DFT results

formula	space group	system	theory	remark	result
bixbyite In2O3	-	Pb_In defect, ground-state configuration in each charge state	HSE	not checked against measurements	change in formation energy at a hydrostatic volume change of -1.5% (charge +1, Fermi level at the valence band top) 45 meV; change in formation energy at a hydrostatic volume change of +1.5% (charge +1, Fermi level at the valence band top) -43 meV; change in formation energy at -2% biaxial strain in the (001) plane in the most favourable orientation (charge +1, Fermi level at the valence band top) 95 meV; change in formation energy at +2% biaxial strain in the (001) plane in the most favourable orientation (charge +1, Fermi level at the valence band top) -30 meV; change in formation energy at -1% strain under uniaxial stress along [110] in the most favourable orientation (charge +1, Fermi level at the valence band top) 10 meV; change in formation energy at +1% strain under uniaxial stress along [110] in the most favourable orientation (charge +1, Fermi level at the valence band top) -13 meV
SiO2 on polar GaN surfaces	-	Ga atom (bonded to 1 H at 1.88 Å and 4 N at 1.97 to 2.00 Å; bonded to the added H; 4.0 Å into the GaN from the interface at the N face (000-1) of GaN) at interstitial H (charge -1; 4.6 Å into the GaN from the interface at the N face (000-1) of GaN) in a stack	PBEsol ΔSCF on HSE06 geometries	atoms' shifts narrowly missed their lab check; one small model of the interface	core-level Ga 2p binding-energy shift (relative to the same atom without the defect) -0.63 eV; initial-state part of the Ga 2p shift (relative to the same atom without the defect) -0.62 eV; final-state (screening) part of the Ga 2p shift (relative to the same atom without the defect) -0.01 eV
NiSi	Pnma	randomly placed interstitial O atoms, 3.1 per 100 lattice sites, atoms at rest, averaged over directions	PBEsol + Kubo-Greenwood	not checked against measurements; a cell changed shape, which a film might not allow	residual resistivity 53.2 μΩ cm; residual resistivity per defect concentration 17 μΩ cm per % of sites
dipolar dissociation (DD) channel e⁻ + WF2Cl4 → Cl⁻ + [WF2Cl3]⁺ + e⁻ (gas phase)	-	-	r²SCAN-D4//ωB97X-D3(BJ)	not checked against measurements	thermochemical threshold energy at 0 K 7.56 eV
clean (111) surface of rhodium	-	C atom (in CO; bonded to O, and to 3 Rh of the surface; one of 2 alike) of reacted dicobalt hexacarbonyl tert-butylacetylene (split into C10H10Co2O4 (on Rh) and 2 × CO (on Rh)), adsorbed at an areal density of 1.01/nm²	r²SCAN ΔSCF on r²SCAN+rVV10 geometries	not checked against measurements; other products may be lower	core-level C 1s binding-energy shift (relative to C bonded to O and Co in gaseous CCTBA, after adding the adsorbate-free surface's work function) -2.78 eV; initial-state part of the C 1s shift (relative to C bonded to O and Co in gaseous CCTBA, after adding the adsorbate-free surface's work function) -0.02 eV; final-state (screening) part of the C 1s shift (relative to C bonded to O and Co in gaseous CCTBA, after adding the adsorbate-free surface's work function) -2.76 eV
bare Cu(111)	-	C atom (bonded to O and Ru) of intact adsorbed tricarbonyl(1,3-cyclohexadiene)ruthenium, coverage 1.14 per nm²	RPBE ΔSCF on r²SCAN+rVV10 geometries	its lab check passed, but had no case like this; at best metastable, as a reacted form is lower	core-level C 1s binding energy (from the Fermi level, calibrated to one measured line) 286.48 eV
Cl loss from adsorbed ScCl3 to give ScCl2* and Cl* on the Al/Sc termination of Al3Sc(111) in the presence of preadsorbed Sc (10.3 atoms nm⁻²)	-	in-plane cell area 1.16 nm²	harmonic transition-state theory on r²SCAN+rVV10//rev-vdW-DF2	the same calculation in rev-vdW-DF2 missed its lab check on clean surfaces' barriers; may be too fast, as any rise to the separated fragments isn't counted	log10 of the reaction probability per collision from the gas (300 °C) 0.0
the gas-phase dissociative electron attachment e⁻ + Rh(hfac)(CO) → Rh(hfac)⁻ + CO	-	hfac: hexafluoroacetylacetonato	PBE0-D3(BJ)//ωB97X-D3(BJ)	not checked against measurements	thermochemical threshold energy at 0 K 0.50 eV
Al/Nb co-substituted HfO2 (monoclinic, P21/c) with cation fractions of 6.25% and 6.25%, respectively	-	epitaxial constraint: polar phase (001), biaxial strain +2%, orientation of lowest energy for this phase, 1 SQS, Hf28Al2Nb2O64	r²SCAN+rVV10	-	effective coordination number of O 3.3; mean bond length of O 2.103 Å
polar Pca2₁ HfO2 containing Sc on 18.8% of cation sites together with compensating O-site vacancies on 4.69% of O sites	-	stress-free, Hf26Sc6O61 SQS supercell, one configuration	HSE	not checked against measurements; the polar phase is strongly distorted; a more distorted form of the stress-free polar phase is lower	calculated band gap (counting any defect levels) 5.48 eV
SiH3 on Si-precovered (15.4 nm⁻²), Si-terminated C54-TiSi2(111)	-	in-plane cell area 1.36 nm²	RPBE//rev-vdW-DF2	the same calculation in rev-vdW-DF2 missed its lab check on clean surfaces; the surface itself rearranges; the layer rearranges into a lower form than its reference; the layer is metastable	formation energy (against SiH4(g) and H2(g)) -0.46 eV; change in adsorption energy from the clean surface (positive if weaker) -0.48 eV
monoclinic ZrO2	-	Mn_Zr defect, ground-state configuration in each charge state	DD-r²SCAN	the supercell may bias an open shell's anisotropy; not checked against measurements	slope of the formation energy with tensile biaxial strain in the (001) plane (charge -1, Fermi level at the valence band top) 27 meV/%; slope of the formation energy with tensile strain under uniaxial stress along [100] (charge -1, Fermi level at the valence band top) -39 meV/%
bare tungsten(110)	-	reaction [C2H3O2]* + HfCp2Cl2 → Cl* + [C2H3O2]Hf(C5H5)2Cl* (HfCp2Cl2 = dichlorobis(cyclopentadienyl)hafnium) at a full inhibitor layer of acetic acid (bound by AcOH → C2H3O2* + ½ H2; 7.4 per nm²), 10 Pa gas pressure, 1.48 nm² cell	transition-state theory on r²SCAN+rVV10	not checked against measurements; from a constrained structure, not a true saddle; the final products' energy is unknown; with estimated vibrations	log10 of the net rate per site in s⁻¹, ignoring competing reactions (150 °C) -59.9; log10 of the net rate per site in s⁻¹, ignoring competing reactions (250 °C) -48.8; log10 of the net rate per site in s⁻¹, ignoring competing reactions (350 °C) -41.2
Ag on W(100) in pseudomorphic registry	-	-	GGA-PBEsol	the same calculation in r2SCAN+rVV10 missed its lab check on wetting	energy per atom to add monolayer 1 from the unstrained bulk metal (negative if it wets) -0.57 eV; energy per atom to add monolayer 2 from the unstrained bulk metal -0.06 eV; energy per atom to add monolayer 3 from the unstrained bulk metal 0.02 eV; change in surface energy from the first monolayer, against the bulk metal -0.91 J/m²; binding energy per atom of the first monolayer against free atoms (positive if bound) 3.66 eV; energy per atom to bury the first monolayer under the substrate's top layer 3.19 eV
reaction PbF2(g) → PbF(g) + F(g)	-	-	CCSD(T)//ωB97X-D3(BJ)	not checked against measurements	bond dissociation energy at 0 K 4.48 eV
amorphous indium zinc oxide with an atomic In:Zn ratio of 1:1	-	In atom (bonded to 5 O; to 6 O without the defect; 2.59 Å from the defect) at an O vacancy holding two H (charge +2; as one H on metal and a hydroxyl; the missing O was bonded to 4 In; nearest metals In at 2.0 Å, In at 2.1 Å, In at 2.4 Å, In at 2.6 Å and In at 3.5 Å)	HSE06 on r²SCAN geometries	such values missed their lab check, which had only other elements; a learned potential made the glass; the sign means little, as η is near 1	quadrupole coupling C_Q of ¹¹⁵In -183 MHz
gaseous InMe2(dmae)	-	name: (2-dimethylaminoethoxo)dimethylindium	B2GP-PLYP-D3(BJ)//ωB97X-D3(BJ)	not checked against measurements; the ion is at best metastable; a dipole-bound anion wouldn't show in this basis	adiabatic electron affinity (the anion is rearranged) -0.22 eV
an adatom of S on free-standing monolayer h-BN	-	-	r²SCAN+rVV10	such values missed their lab check	transition level above valence band (0/-1) 3.06 eV; transition level relative to the vacuum level (0/-1) -2.98 eV
non-crystalline InGaZnO4 formed by cooling at 3 kelvin per picosecond	-	O atom (neighbours Ga at 1.83 Å (which has 4 O), Zn at 1.93 Å (5 O), In at 2.05 Å (5 O)), no defects, quench #3, broadening = 1 eV, energy calibrated to expt. ZnO peak	r²SCAN with a full core hole	not checked against measurements; a learned potential made the glass	peak cross-section of the O K-edge absorption (1st of 3 peaks) 1.26 Mb; peak cross-section of the O K-edge absorption (2nd of 3 peaks) 0.41 Mb; peak cross-section of the O K-edge absorption (3rd of 3 peaks) 0.37 Mb
Σ27 (115)[1-10] symmetric tilt grain boundary in fcc Al	-	-	GGA-PBEsol	not checked against measurements	work of separation 1.84 J/m²
beta-Si3N4	-	Se_N defect, N site surrounded by 3 Si atoms averaging 1.74 Å away, m_tot(q = -2) = 1 μB, m_tot(q = -3) = 0 μB	HISS	it has rearranged away from the named sites; one charge is never the lowest (negative U)	mass-weighted displacement ΔQ between the charge states (-2/-3) 7.28 amu^½ Å; largest displacement of an atom between the charge states (-2/-3) 0.62 Å
low quartz (SiO2)	-	Ga_Si defect, charge 0, spin 1/2, about C1 symmetry, nucleus: Si with 4 O at 1.59 to 1.69 Å, 1.69 Å from the atom with the most spin	HSE	HSE06, which gave the structure, may spread the hole too far; the isotropic part lacks core polarization	isotropic ²⁹Si hyperfine coupling a 33.3 MHz; axial ²⁹Si hyperfine coupling b (A∥ = a + 2b) -0.87 MHz
Cl in place of one Ti atom 4.2 Å below the TiN(100) surface	-	-	RPBE on rescaled rev-vdW-DF2 geometries	the same calculation in rev-vdW-DF2 missed its lab check on pure metals; run without spin, though it may be magnetic	substitution energy (Cl taken from gaseous HCl minus ½ H2, Ti returned to solid Ti) 8.90 eV
C7H5NO4(aq) ⇌ H⁺(aq) + C7H4NO4⁻(aq)	-	ligand, in any protonation state: dipicolinate	ωB97M-V/SMD//B3LYP-D4 with 12 explicit outer waters	the method's mean absolute error on like measurements is 1.1 log units	pKa at 25 °C 0.6; standard Gibbs energy of reaction at 25 °C 3.3 kJ/mol